First-principles data

GGA-PBEsol predicts that SnSiO₄ (#187) has a CBM effective mass of 0.55 m0.
rev-vdW-DF2 gives TiSiC₂ (#156) a CBM effective mass of 0.85 m0.
GGA-PBE gives SnSi₂O₆ (#21) a CBM effective mass of 0.65 m0.
WC predicts that an atomically thin sheet of ZrPtS₂Se₂ (+1.5% uniaxial strain along a shortest lattice vector) has a CBM effective mass of 0.40 m0.
GFN1-xTB (tight binding) predicts that SnSi6Ge7 (R3) (+0.8% biaxial strain in the (0001) plane) has a CBM effective mass of 0.33 m0.
PBE+D3 gives orthorhombic MgSiN2 (Pna21) (+2% biaxial strain in the (010) plane, other dimensions held) a CBM effective mass of 0.33 m0.
SCAN gives Cd3ZnSeTe3 (R3m) a CBM effective mass of 0.08 m0.
PBE+D4 gives diamond (C) (-0.5% biaxial strain in the (001) plane) a CBM effective mass of 0.40 m0. When unstrained C (diamond, Fd-3m) is measured, the electron mass is 0.386 m_e (single crystal, conductivity, time-resolved cyclotron resonance).